{"compound": "wurtzite GaN", "space_group": "P63mc", "system": "Ge on N's site, charge 0, spin 1/2, about C1 symmetry, nucleus: Ga with 3 N at 1.91 to 1.93 Å and 1 Ge at 2.33 Å, 2.33 Å from the atom with the most spin", "method": "DD-PBE0 on HSE06 geometries", "⁶⁹Ga quadrupolar coupling constant CQ [MHz]": 33.6, "atomic spin population (Voronoi partitioning) [electrons]": 0.154}
{"compound": "monoclinic Ga2O3", "system": "Zn incorporated on the Ga sublattice, charge +1, spin 1, on the Ga site with 4 O at a mean 1.84 Å, about Cs symmetry, nucleus: Ga with 6 O at 1.92 to 2.06 Å, 2.04 Å from the atom with the most spin, mean of 2 alike", "method": "DD-PBE0 on HSE06 geometries", "remark": "the sign means little, as η is near 1", "⁶⁹Ga quadrupolar coupling constant CQ [MHz]": 11.7}
{"compound": "InGaZnO4", "space_group": "P2/m, #10", "system": "indium–oxygen divacancy (V(In)–V(O)), Ga and Zn ordered in rows, charge 0, spin 1/2, on the In site with 6 O at a mean 2.19 Å and the O site with 3 In and 1 Zn at a mean 2.12 Å, about Cs symmetry, nucleus: Ga with 5 O at 1.87 to 2.16 Å, 3.71 Å from the atom with the most spin, mean of 2 alike", "method": "PBEsol on HSE06 geometries", "⁶⁹Ga quadrupolar coupling constant CQ [MHz]": 7.56, "atomic spin population (Voronoi partitioning) [electrons]": 0.000}